Computed values

compound  case  theory  remark  result
monoclinic β-Ga2O3 (C2/m) with 8.33% of the Ga atoms replaced by Tl (3.2×10²¹ cm⁻³)  uncharged dopants in a regular array, each next to 6 oxygen atoms, r2SCAN lattice as before doping, mirror-only site symmetry, SOC ignored  LAK on r²SCAN geometries  not checked against measurements  energy shift upon doping of the lowest component of the split valence band maximum -0.287 eV; spectral weight in the lowest-energy level arising from valence band edge splitting 11 %; doping shift ΔEv of the second-lowest-energy component of the split VB edge -0.008 eV; Bloch spectral weight of the second level of the split VBM in order of increasing energy 77 %
Ga-substituted 4H-SiC (P63mc, dopant concentration 3.8×10²⁰ cm⁻³, 0.781% of Si positions)  uncharged dopants in a regular array, each on a hexagonal site next to 4 carbon atoms, r2SCAN lattice as before doping, 3m symmetry at the dopant, SOC ignored  TASK on r²SCAN geometries  not checked against measurements; another form is close in energy, and other methods may prefer it  energy shift upon doping of the lowest component of the split valence band maximum -0.143 eV; spectral weight in the lowest-energy level arising from valence band edge splitting 23 %; doping shift ΔEv of the second-lowest-energy component of the split VB edge 0.086 eV; Bloch spectral weight of the second level of the split VBM in order of increasing energy 74 %
heavily germanium-doped 3C-SiC (F-43m, doping concentration 1.5×10²¹ cm⁻³, 3.12% C-site substitution)  periodic charge-neutral doping, pristine r2SCAN lattice constants, SOC not included  HSE06 on r²SCAN geometries  not checked against measurements; the valence band edge is ill-defined  energy shift upon doping of the lowest component of the split valence band maximum -0.421 eV; spectral weight in the lowest-energy level arising from valence band edge splitting 49 %; doping shift ΔEv of the second-lowest-energy component of the split VB edge 0.530 eV; Bloch spectral weight of the second level of the split VBM in order of increasing energy 48 %
In2O3 (Ia-3) with Al on 3.12% of the In sites (9.5×10²⁰ cm⁻³)  periodic array of neutral dopants, site beside 6 O, at the undoped r2SCAN lattice, site symmetry -3, no spin-orbit coupling  r2SCAN  not checked against measurements; another form is close in energy, and other methods may prefer it  energy shift upon doping of the lowest component of the split valence band maximum -0.232 eV; spectral weight in the lowest-energy level arising from valence band edge splitting 7 %; doping shift ΔEv of the second-lowest-energy component of the split VB edge 0.032 eV; Bloch spectral weight of the second level of the split VBM in order of increasing energy 88 %
GaN (space group P63mc) with 1.39% Cd occupancy of the Ga sites (6.1×10²⁰ Cd atoms per cm³)  periodic charge-neutral doping, pristine r2SCAN lattice constants, SOC not included  LAK on r²SCAN geometries  not checked against measurements; its carriers are neither clearly free nor bound; the valence band edge is ill-defined  doping-induced energy shift of the lowest VBM sublevel, minority spin -0.128 eV; minority-spin spectral weight of the lowest VBM sublevel 35 %; doping-induced valence-band-edge shift ΔEv for the second-lowest split component (minority spin) 0.152 eV; VBM spectral weight in the second lowest of its split levels (minority spin) 60 %
Sn-substituted 4H-SiC (P63mc, 2.08% of C atoms replaced, dopant density 1.0×10²¹ cm⁻³)  uncharged dopants in a regular array, each on a hexagonal site next to 4 silicon atoms, r2SCAN lattice as before doping, 3m symmetry at the dopant, SOC ignored  TASK on r²SCAN geometries  not checked against measurements; another form is close in energy, and other methods may prefer it; the valence band edge is ill-defined  energy shift upon doping of the lowest component of the split valence band maximum -0.235 eV; spectral weight in the lowest-energy level arising from valence band edge splitting 69 %; doping shift ΔEv of the second-lowest-energy component of the split VB edge 0.861 eV; Bloch spectral weight of the second level of the split VBM in order of increasing energy 26 %
3C-SiC (F-43m) with Al on 1.56% of the C sites (7.6×10²⁰ cm⁻³)  periodic array of neutral dopants, at the undoped r2SCAN lattice, no spin-orbit coupling  LAK on r²SCAN geometries  not checked against measurements  doping-induced energy shift of the lowest VBM sublevel, majority spin -0.118 eV; spectral weight of the lowest level of the split valence band edge (majority spin) 85 %; change in energy with doping of the next-to-lowest level split from the top of the valence band, for majority spin 1.214 eV; majority-spin spectral weight carried by the second-lowest level arising from the splitting of the valence band maximum (VBM) 11 %
La-doped ZnO (P63mc, 6.25% of Zn sites substituted, 2.6×10²¹ cm⁻³)  periodic charge-neutral doping, pristine r2SCAN lattice constants, SOC not included  r2SCAN  not checked against measurements  energy shift upon doping of the lowest component of the split valence band maximum -0.573 eV; spectral weight in the lowest-energy level arising from valence band edge splitting 9 %; doping shift ΔEv of the second-lowest-energy component of the split VB edge 0.043 eV; Bloch spectral weight of the second level of the split VBM in order of increasing energy 74 %
Ga-substituted 4H-SiC (P63mc, 2.08% of Si atoms replaced, dopant density 1.0×10²¹ cm⁻³)  uncharged dopants in a regular array, each on a hexagonal site next to 4 carbon atoms, r2SCAN lattice as before doping, 3m symmetry at the dopant, SOC ignored  LAK on r²SCAN geometries  not checked against measurements; another form is close in energy, and other methods may prefer it  energy shift upon doping of the lowest component of the split valence band maximum -0.471 eV; spectral weight in the lowest-energy level arising from valence band edge splitting 8 %; doping shift ΔEv of the second-lowest-energy component of the split VB edge 0.098 eV; Bloch spectral weight of the second level of the split VBM in order of increasing energy 90 %
F-43m 3C-SiC with 1.56% Ga occupancy of the C site (7.6×10²⁰ cm⁻³)  periodic charge-neutral doping, pristine r2SCAN lattice constants, SOC not included  LAK on r²SCAN geometries  not checked against measurements  doping-induced energy shift of the lowest VBM sublevel, majority spin -0.122 eV; spectral weight of the lowest level of the split valence band edge (majority spin) 83 %; change in energy with doping of the next-to-lowest level split from the top of the valence band, for majority spin 1.067 eV; majority-spin spectral weight carried by the second-lowest level arising from the splitting of the valence band maximum (VBM) 14 %
In2O3 (space group Ia-3) with 6.25% of the In atoms replaced by Sb (1.9×10²¹ cm⁻³)  charge-neutral periodic doping, site bonded to 6 oxygen atoms, cell fixed to the undoped r2SCAN lattice, no spin-orbit interaction  TASK on r²SCAN geometries  not checked against measurements  energy shift upon doping of the lowest component of the split valence band maximum -0.082 eV; spectral weight in the lowest-energy level arising from valence band edge splitting 43 %; doping shift ΔEv of the second-lowest-energy component of the split VB edge -0.035 eV; Bloch spectral weight of the second level of the split VBM in order of increasing energy 52 %
N-substituted 4H-SiC (P63mc, dopant concentration 7.6×10²⁰ cm⁻³, 1.56% of Si positions)  dopants: neutral and periodic, site: quasi-cubic, neighbors: 4 C, lattice: undoped r2SCAN, site symmetry: m, SOC: off  r2SCAN  not checked against measurements; another form is close in energy, and other methods may prefer it  doping-induced energy shift of the lowest VBM sublevel, minority spin -0.227 eV; minority-spin spectral weight of the lowest VBM sublevel 19 %; doping-induced valence-band-edge shift ΔEv for the second-lowest split component (minority spin) 0.004 eV; VBM spectral weight in the second lowest of its split levels (minority spin) 49 %; shift on doping of the third-lowest level into which the valence band edge splits (minority spin) 0.475 eV; spectral weight of the third-lowest level into which the valence band edge splits (minority spin) 22 %
InGaZnO4:Y (R3m, 25% substitution on the Zn site, [Y] = 3.1×10²¹ cm⁻³)  Ga/Zn layer-ordered crystal, periodic neutral dopants, pristine r2SCAN cell, no SOC  LAK on r²SCAN geometries  not checked against measurements; the valence band edge is ill-defined  energy shift upon doping of the lowest component of the split valence band maximum -0.926 eV; spectral weight in the lowest-energy level arising from valence band edge splitting 22 %; doping shift ΔEv of the second-lowest-energy component of the split VB edge -0.496 eV; Bloch spectral weight of the second level of the split VBM in order of increasing energy 46 %
In2O3 (space group Ia-3) with 6.25% of the In atoms replaced by Hf (1.9×10²¹ cm⁻³)  ordered array of neutral impurities, 6 nearest-neighbor O, pure host's r2SCAN lattice, local symmetry 2, spin-orbit coupling neglected  TASK on r²SCAN geometries  not checked against measurements; another form is close in energy, and other methods may prefer it  energy shift upon doping of the lowest component of the split valence band maximum -0.157 eV; spectral weight in the lowest-energy level arising from valence band edge splitting 36 %; doping shift ΔEv of the second-lowest-energy component of the split VB edge -0.070 eV; Bloch spectral weight of the second level of the split VBM in order of increasing energy 53 %
heavily arsenic-doped 3C-SiC (F-43m, doping concentration 3.0×10²¹ cm⁻³, 6.25% C-site substitution)  periodic charge-neutral doping, pristine r2SCAN lattice constants, SOC not included  HSE06 on r²SCAN geometries  not checked against measurements  energy shift upon doping of the lowest component of the split valence band maximum -0.968 eV; spectral weight in the lowest-energy level arising from valence band edge splitting 14 %; doping shift ΔEv of the second-lowest-energy component of the split VB edge 0.150 eV; Bloch spectral weight of the second level of the split VBM in order of increasing energy 83 %
4H-SiC (P63mc) with Sn on 6.25% of the C sites (3.0×10²¹ cm⁻³)  periodic array of neutral dopants, site beside 4 Si (hexagonal), at the undoped r2SCAN lattice, site symmetry 3m, no spin-orbit coupling  r2SCAN  not checked against measurements; another form is close in energy, and other methods may prefer it; the doped cell is a semimetal  energy shift upon doping of the lowest component of the split valence band maximum -0.339 eV; spectral weight in the lowest-energy level arising from valence band edge splitting 69 %; doping shift ΔEv of the second-lowest-energy component of the split VB edge 2.510 eV; Bloch spectral weight of the second level of the split VBM in order of increasing energy 7 %; shift on doping of the third-lowest level into which the valence band edge splits 3.103 eV; spectral weight of the third-lowest level into which the valence band edge splits 8 %
3C-SiC (F-43m) with Al on 1.56% of the Si sites (7.6×10²⁰ cm⁻³)  periodic array of neutral dopants, at the undoped r2SCAN lattice, no spin-orbit coupling  LAK on r²SCAN geometries  not checked against measurements  energy shift upon doping of the lowest component of the split valence band maximum -0.342 eV; spectral weight in the lowest-energy level arising from valence band edge splitting 10 %; doping shift ΔEv of the second-lowest-energy component of the split VB edge 0.073 eV; Bloch spectral weight of the second level of the split VBM in order of increasing energy 90 %
F-43m InAs containing 6.6×10²⁰ cm⁻³ of Si_As defects (3.7% of As sites)  periodically repeated neutral impurity, at the pure host's r2SCAN+rVV10 lattice constants, SOC not included  TASK on r²SCAN geometries  not checked against measurements  energy shift upon doping of the lowest component of the split valence band maximum -0.515 eV; spectral weight in the lowest-energy level arising from valence band edge splitting 7 %; doping shift ΔEv of the second-lowest-energy component of the split VB edge 0.127 eV; Bloch spectral weight of the second level of the split VBM in order of increasing energy 92 %
3C-SiC (F-43m) with In on 6.25% of the Si sites (3.0×10²¹ cm⁻³)  periodic array of neutral dopants, at the undoped r2SCAN lattice, no spin-orbit coupling  TASK on r²SCAN geometries  not checked against measurements  energy shift upon doping of the lowest component of the split valence band maximum -0.663 eV; spectral weight in the lowest-energy level arising from valence band edge splitting 24 %; doping shift ΔEv of the second-lowest-energy component of the split VB edge 0.263 eV; Bloch spectral weight of the second level of the split VBM in order of increasing energy 69 %
In2O3 (space group Ia-3) with 6.25% of the In atoms replaced by Ta (1.9×10²¹ cm⁻³)  ordered array of neutral impurities, 6 nearest-neighbor O, pure host's r2SCAN lattice, local symmetry 2, spin-orbit coupling neglected  HSE06 on r²SCAN geometries  not checked against measurements; another form is close in energy, and other methods may prefer it  energy shift upon doping of the lowest component of the split valence band maximum -0.229 eV; spectral weight in the lowest-energy level arising from valence band edge splitting 51 %; doping shift ΔEv of the second-lowest-energy component of the split VB edge -0.100 eV; Bloch spectral weight of the second level of the split VBM in order of increasing energy 28 %
2H-WS2:V (P63/mmc, 12.5% W-site substitution, [V] = 2.3×10²¹ cm⁻³)  layered bulk, periodic dopants (q = 0), undoped r2SCAN+rVV10 cell, w/o SOC  HSE06 on r²SCAN+rVV10 geometries  not checked against measurements  doping-induced energy shift of the lowest VBM sublevel, minority spin -0.734 eV; minority-spin spectral weight of the lowest VBM sublevel 21 %; doping-induced valence-band-edge shift ΔEv for the second-lowest split component (minority spin) 0.761 eV; VBM spectral weight in the second lowest of its split levels (minority spin) 78 %
F-43m InP containing 3.1×10²⁰ cm⁻³ of Ge_P defects (1.56% of P sites)  periodically repeated neutral impurity, at the pure host's r2SCAN+rVV10 lattice constants, SOC not included  r2SCAN  not checked against measurements; its carriers are neither clearly free nor bound; the valence band edge is ill-defined  energy shift upon doping of the lowest component of the split valence band maximum -0.241 eV; spectral weight in the lowest-energy level arising from valence band edge splitting 23 %; doping shift ΔEv of the second-lowest-energy component of the split VB edge 0.131 eV; Bloch spectral weight of the second level of the split VBM in order of increasing energy 76 %
InGaZnO4:Sn (R3m, 25% substitution on the Zn site, [Sn] = 3.1×10²¹ cm⁻³)  Ga/Zn layer-ordered crystal, periodic neutral dopants, pristine r2SCAN cell, no SOC  LAK on r²SCAN geometries  not checked against measurements  energy shift upon doping of the lowest component of the split valence band maximum -0.716 eV; spectral weight in the lowest-energy level arising from valence band edge splitting 13 %; doping shift ΔEv of the second-lowest-energy component of the split VB edge -0.404 eV; Bloch spectral weight of the second level of the split VBM in order of increasing energy 70 %
ZnO (P63mc) with Y on 6.25% of the Zn sites (2.6×10²¹ cm⁻³)  periodic array of neutral dopants, at the undoped r2SCAN lattice, no spin-orbit coupling  r2SCAN  not checked against measurements  energy shift upon doping of the lowest component of the split valence band maximum -0.582 eV; spectral weight in the lowest-energy level arising from valence band edge splitting 8 %; doping shift ΔEv of the second-lowest-energy component of the split VB edge 0.004 eV; Bloch spectral weight of the second level of the split VBM in order of increasing energy 76 %